According to DFT (PBEsol), C15 CaAl2 [Fd-3m] (wavelength: 250, thickness: 10) has a lowest of the three principal plasma energies of 5.86 eV, a reflectivity at 250 nm of 71 %, a plasmonic quality factor −ε<sub>1</sub>/ε<sub>2</sub> at 250 nm of 1.73, a CIELAB L* of 82, a red–green coordinate a* of -8 and a CIE b* of 0.00.

According to DFT (PBEsol), MgIrSn [F-43m, no. 216] (wavelength: 633, thickness: 10) has a lowest of the three principal plasma energies of 6.53 eV, a ratio of the second-largest to the largest principal plasma energy of 1, a reflectivity at 633 nm of 62 %, a plasmonic quality factor −ε<sub>1</sub>/ε<sub>2</sub> at 633 nm of 0.62, a CIELAB L* of 81 and a red–green coordinate a* of 2.

According to r2SCAN meta-GGA, Pd<sub>3</sub>IrTe<sub>4</sub> [P-3m1, no. 164] (wavelength: 633, thickness: 10) has a lowest of the three principal plasma energies of 4.25 eV, a ratio of the second-largest to the largest principal plasma energy of 0.89, a reflectivity at 633 nm of 68 %, a plasmonic quality factor −ε<sub>1</sub>/ε<sub>2</sub> at 633 nm of 0.84, a CIELAB L* of 83 and a red–green coordinate a* of 0.00.

According to r2SCAN meta-GGA, LuB<sub>2</sub>C<sub>2</sub> [P4/mbm, no. 127] has a lowest of the three principal plasma energies of 5.30 eV and a plasmonic quality factor −ε<sub>1</sub>/ε<sub>2</sub> at 633 nm of 0.00.

At the r²SCAN+rVV10 level, KTi2TaS6 [P-31m] shows a lowest of the three principal plasma energies of 0.18 eV, an α<sub>sol</sub> (flat surface) of 68 %, a plasmonic quality factor −ε<sub>1</sub>/ε<sub>2</sub> at 633 nm of 0.00 and a reflectivity at 633 nm of 36 %.

According to r²SCAN+rVV10, OsO<sub>2</sub>F [Imma, no. 74] has a lowest of the three principal plasma energies of 0.48 eV, an α<sub>sol</sub> (flat surface) of 39 %, a plasmonic quality factor −ε<sub>1</sub>/ε<sub>2</sub> at 633 nm of 3.08, a reflectivity at 633 nm of 65 %, a visible light transmission (VLT) at 10 nm film thickness of 78 % and a polarization contrast in reflectance at 633 nm of 77 points.

According to r2SCAN meta-GGA, Nb13Pt3 [Fm-3] (wavelength: 633, thickness: 10) has a lowest of the three principal plasma energies of 2.55 eV, a reflectivity at 633 nm of 69 %, a plasmonic quality factor −ε<sub>1</sub>/ε<sub>2</sub> at 633 nm of 0.30, a CIELAB L* of 86, a red–green coordinate a* of 0.00 and a CIE b* of 2.

According to DFT (PBEsol), SrTl<sub>2</sub>Pb [P4/mmm, no. 123] (wavelength: 532, thickness: 10) has a lowest of the three principal plasma energies of 6.85 eV, a reflectivity at 532 nm of 79 %, a plasmonic quality factor −ε<sub>1</sub>/ε<sub>2</sub> at 532 nm of 1.73, a CIELAB L* of 91, a red–green coordinate a* of -2 and a CIE b* of 3.

According to r2SCAN meta-GGA, CsPt<sub>2</sub>P<sub>2</sub> [I4/mmm, no. 139] has a lowest of the three principal plasma energies of 0.93 eV, an α<sub>sol</sub> (flat surface) of 52 %, a plasmonic quality factor −ε<sub>1</sub>/ε<sub>2</sub> at 633 nm of 0.00, a reflectivity at 633 nm of 22 % and a daylight transmission through a film of thickness 10 nm of 67 %.

At the DFT (PBE) level, Li<sub>2</sub>MgSn<sub>2</sub> [I4/mmm, no. 139] (wavelength: 300, thickness: 10) shows a lowest of the three principal plasma energies of 2.96 eV, a reflectivity at 300 nm of 74 %, a plasmonic quality factor −ε<sub>1</sub>/ε<sub>2</sub> at 300 nm of 1.49, a CIELAB L* of 87, a red–green coordinate a* of 2 and a CIE b* of 13.

At the r2SCAN meta-GGA level, Na2Li4Au3In3 [I-4m2] shows a lowest of the three principal plasma energies of 5.78 eV, an α<sub>sol</sub> (flat surface) of 23 %, a plasmonic quality factor −ε<sub>1</sub>/ε<sub>2</sub> at 633 nm of 3.41, a reflectivity at 633 nm of 87 % and a visible light transmission (VLT) at 10 nm film thickness of 63 %.

According to r2SCAN meta-GGA, 2H-TaSe2 [P63/mmc] has a lowest of the three principal plasma energies of 1.35 eV, an α<sub>sol</sub> (flat surface) of 69 %, a plasmonic quality factor −ε<sub>1</sub>/ε<sub>2</sub> at 1550 nm of 1.46, a reflectivity at 1550 nm of 76 %, a polarization contrast in reflectance at 1550 nm of 13 points and a ratio of the second-largest to the largest principal plasma energy of 1.